DFT results

We ran r2SCAN meta-GGA on Hf6Co16Si7 (Fm-3m) and found that its formation energy is -0.6 eV/atom.
We ran DFT (PBE) on PbSe (P4/nmm) and found that its magnetization M is 0.0 Bohr magnetons per atom.
We ran r2SCAN meta-GGA on hexagonal TiTc$_3$Ir$_3$B$_3$ (P6$_3$mc, no. 186) and found that its density is 13.26 g/cm³, its atomization energy per atom is 6.79 eV/atom and its DOS at the Fermi level is 0.374 per eV per atom.
When hexagonal Ni$_3$Pt$_3$Ge$_2$Si (P-62m, no. 189) (no spin) is calculated with r2SCAN meta-GGA, the density is 13.03 g/cm³, the atomization energy per atom is 5.28 eV/atom and the DOS at the Fermi level is 0.26 per eV per atom.
When orthorhombic ScMgNi (Cmcm, no. 63) is calculated with r2SCAN meta-GGA, the density is 3.82 g/cm³, the E$_{hull}$ (compound itself excluded from the hull) is -1 meV per atom, the atomization energy per atom is 3.78 eV/atom and the DOS at the Fermi level is 0.63 per eV per atom.
We ran DFT (PBE) on ZrRuGe (Ima2) and found that its volume is 17 Å³ per atom.
We ran r2SCAN+rVV10 on monoclinic LiAgO$_2$ (P2$_1$/m, no. 11) and found that its volume is 12 Å³ per atom.
When orthorhombic MnPtSi (Pnma, no. 62) (no spin) is calculated with r2SCAN meta-GGA, the shear elastic modulus is 86 GPa and the elastic modulus (E) is 230 GPa.
We ran r2SCAN meta-GGA on orthorhombic YScS$_3$ (Pnma, no. 62) and found that its computed smallest direct gap is 2.26 eV.
When tetragonal CuBeS$_2$ (P-4m2, no. 115) is calculated with r2SCAN+rVV10, the computed bandgap energy is 0.0 eV.
When monoclinic Na$_2$Cu$_2$ZrS$_4$ (C2/m, no. 12) is calculated with r2SCAN meta-GGA, the formation energy is -1.2 eV/atom.
When CdO6Sr2W (R-3, no. 148) is calculated with r2SCAN+rVV10, the formation energy is -2.7 eV/atom.
When hexagonal YCu$_2$ (P6/mmm, no. 191) is calculated with DFT (PBE), the shear elastic modulus is 21.7 GPa and the elastic modulus (E) is 60 GPa.
We ran r2SCAN meta-GGA on triclinic Na$_2$Fe(SO$_4$)$_2$ (P-1, no. 2) and found that its magnetization M is 0.0 Bohr magnetons per atom.
When BiInO3 (Pnma) is calculated with HSE06+D3, the computed smallest direct gap is 3.91 eV, the bandgap calculated with spin–orbit coupling (SOC) is 3.47 eV, the density is 9.28 g/cm³ and the E$_{hull}$ (compound itself excluded from the hull) is 30 meV per atom.
When Ba4Fe3TiO12 (Im-3) is calculated with r2SCAN+U, the formation energy is -2.5 eV/atom.
When BaAg2F8 (I422) is calculated with HSE06 hybrid DFT, the computed smallest direct gap is 3.88 eV.
When cubic CsYF$_3$ (Pm-3m, no. 221) is calculated with r2SCAN meta-GGA, the largest atomic magnetic moment is 0.28 μ_B, the saturation magnetisation μ_0M_s is 0.10 T, the absolute DOS spin polarization at E$_F$ is 88 % and the lowest energy among non-FM spin configurations, referenced to FM is 39 meV per magnetic atom.
When tetragonal LaReSi (P4/nmm, no. 129) is calculated with DFT (PBE), the volume is 22 Å³ per atom.
We ran vdW-DF-cx on AsS3 (P6) and found that its density is 2.49 g/cm³ and its E$_{hull}$ (compound itself excluded from the hull) is 145 meV per atom.
When cubic MgZrAu$_2$ (Fm-3m, no. 225) is calculated with r2SCAN meta-GGA, the formation energy is -0.6 eV/atom.
When orthorhombic ScNi$_2$Ge (Cmcm, no. 63) is calculated with r2SCAN meta-GGA, the volume is 14 Å³ per atom.
When orthorhombic Hg$_4$OF$_2$ (Fdd2, no. 43) is calculated with r2SCAN with spin-orbit coupling, the valley splitting at the valence band maximum (r2SCAN) is 0.000 meV.
When orthorhombic Mn$_2$Ni$_2$Zn (Imm2, no. 44) is calculated with r2SCAN meta-GGA, the bulk modulus is 138 GPa.